## (0001) Sn3Hf6C4 surface (P63/mmc, hexagonal)
DFT-PBEsol results
surface energy γ: 0.76 J m⁻²

## Al2MnSi (P63/mmc, hexagonal)
DFT-r2SCAN results
formation energy: -0.19 eV per atom

## Tl2GaCl9 (C2221)
DFT-r2SCAN results
ρ: 3.48 g/cm3
decomposition energy (negative if stable): 15 meV/atom
E_coh per atom: 2.57 eV per atom

## W3B (Cmcm)
DFT-r2SCAN results
particle elongation (Gibbs–Wulff construction): 1.02
flatness of the crystal's equilibrium form: 1.16
relative area of the most exposed facet family in the Wulff construction: 21 %
average surface energy of the equilibrium crystal shape: 3.41 J m⁻²
E_f of a 5 nm nanoparticle: 0.227 eV per atom
sphericity of the equilibrium crystal shape: 0.96

## Na5In2Ga3O10 (C2/m), interstitial H
the study of a defect in HSE06 (with r2SCAN+rVV10's lattice and size correction) results
interstitial H donor level below the CBM (HSE06): 0.15 eV
HSE06 defect acceptor level above the VBM: 4.17 eV
depth of the deepest CTL from the closest band edge (HSE06 hybrid functional): 0.15 eV
E_f(H_i⁺, EF = E_VBM) from HSE06 referenced to H2(g): -1.47 eV

## MoSr5O8 (Pnnm, orthorhombic)
DFT-r2SCAN results
ρ: 5.04 g/cm3
decomposition energy (negative if stable): 99 meV/atom
E_coh per atom: 5.47 eV per atom

## ZrTiB4 (P6/mmm)
DFT-r2SCAN results
bulk elastic modulus: 250 GPa

## Ca12Si3O20H4 (P-4, tetragonal)
DFT-r2SCAN results
computed E_gap: 4.77 eV

## GaBeAsTe (I212121, orthorhombic)
DFT-r2SCAN results
hydrogenic donor ionization energy ED: 49.0 meV
donor Bohr radius: 12.8 Å
static dielectric constant for point-charge screening: 11.4

## FrAsS3 (Immm)
r2SCAN+rVV10 results
atomic volume: 31.8 Å³/atom

## BeCO3 (P3121, trigonal)
DFT-HSE06 results
computed E_gap: 8.06 eV

## WMgN2 (R3m, rhombohedral)
DFT-r2SCAN results
elastic shear modulus: 202 GPa
tensile modulus: 486 GPa

## CdCa3O4 (C2/m, monoclinic)
DFT-HSE06 results
computed min. direct gap: 4.53 eV
computed Eg^SOC: 4.27 eV
ρ: 4.54 g/cm3
decomposition energy (negative if stable): 1 meV/atom

## GaCoFe14 (Cmmm, orthorhombic)
DFT-r2SCAN results
ρ: 8.02 g/cm3
decomposition energy (negative if stable): 6 meV/atom
E_coh per atom: 4.62 eV per atom
electronic density of states at the Fermi level N(EF): 0.45 per eV per atom

## La2MnN3 (Immm), (001) surface
r2SCAN+rVV10 results
surface energy γ: 1.24 J m⁻²

## B-type Gd2Si2O7, Cu at an interstitial site (Cu_{i})
DFT-r2SCAN results
volume occupied by a single inserted Cu atom: 16.4 Å3
change in total magnetic moment of the cell on adding one Cu atom: 0.04 Bohr magnetons

## Sn3Al6ScY3Ca3O24 (R-3c, rhombohedral)
r2SCAN+rVV10 results
atomic volume: 11.8 Å³/atom

## (110) AlFeMn2Zr2 surface (Cmcm, orthorhombic)
DFT-r2SCAN results
WF: 3.76 eV

## CdNaKTe2 (P3m1, trigonal)
DFT-HSE06 results
computed min. direct gap: 1.44 eV

## stannite CuZn2GaSe4 (I-42m)
DFT-HSE06 results
minimum site-exchange energy of two unlike atoms: 0.27 eV

## HfCuCsSe3 (Cmcm, orthorhombic)
DFT-HSE06 results
magnetization M: 0.00 μ_B/atom

## MgLiBN2 (I-4m2, tetragonal)
DFT-r2SCAN results
ρ: 1.85 g/cm3
decomposition energy (negative if stable): -22 meV/atom
E_coh per atom: 4.89 eV per atom
expt.: MgLiBN2 (tetragonal): density = 1.81 g/cm³ (X-ray density)

## CuGd2TlO4 (P21/m, monoclinic)
r2SCAN+U+rVV10 results
elastic shear modulus: 25 GPa
tensile modulus: 64 GPa

## (210) AlAuLi surface (F-43m, cubic)
DFT-r2SCAN results
surface energy γ: 0.58 J m⁻²

## V6NiGe (Pm-3)
DFT-PBEsol results
remark: the magnetic order is undecided
largest atomic magnetic moment: 0.19 Bohr magnetons
magnetization: 0.17 T
magnitude of the spin polarisation of the Fermi-level density of states: 4 %
energy by which FM order is favored over the best competing order: 1 meV per magnetic atom

## MgS2 (Pa-3, cubic)
evGW0 results
computed E_gap: 4.59 eV

## InPt3Ge5 (Imm2, orthorhombic)
a learned potential, on a structure that the potential relaxed and DFT didn't results
volume of the MLFF-optimized structure without DFT optimization: 18.27 Å³/atom
E_f (MLIP energy and geometry, not DFT-relaxed): -0.330 eV per atom
MLP-predicted formation energy with respect to competing phases for a structure relaxed by the MLP only, without DFT: 36 meV/atom

## HfPbO3 (P21/c, monoclinic)
DFT-r2SCAN results
elastic shear modulus: 35 GPa
tensile modulus: 85 GPa

## HgS5 (P-4b2)
r2SCAN+rVV10 results
formation energy: 0.10 eV per atom

## Zr2Sc3CsN6 (P-3m1, trigonal)
DFT-r2SCAN results
ρ: 5.49 g/cm3
decomposition energy (negative if stable): 29 meV/atom
E_coh per atom: 6.19 eV per atom

## Sn10RhGe4SbO32 (P1, triclinic)
DFT-HSE06 results
formation energy: -1.60 eV per atom

## (010) Pd6Mg5Si surface (Cmmm, orthorhombic)
DFT-r2SCAN results
remark: on (010), with the saddle 0.22 eV below the gas
kinetic barrier to dissociative adsorption of H2S gas with the r2SCAN meta-GGA: 0.00 eV